Calculated properties

formula & space group & system & functional & remark & result \\
\hline
wurtzite AlN & P63mc & Zr on Al's site next to interstitial H, charge +1, spin 1/2, about Cs symmetry, nucleus: Al with 4 N at 1.88 to 1.90 Å, 3.92 Å from the atom with the most spin, mean of 2 alike & r2SCAN on HSE06 geometries & this charge is never the stable one; the sign means little, as η is near 1 & quadrupole coupling eQVzz/h of ²⁷Al 1.94 MHz \\
α-Al2O3 & No. 167 & (Mg_Al–N_O) defect complex, charge +1, spin 1/2, about C1 symmetry, nucleus: Al with 5 O at 1.86 to 1.96 Å and 1 N at 2.06 Å, 2.06 Å from the atom with the most spin & DD-PBE0 on HSE06 geometries & - & quadrupole coupling eQVzz/h of ²⁷Al 4.39 MHz; net spin on the atom (in its Voronoi cell) -0.002 electrons \\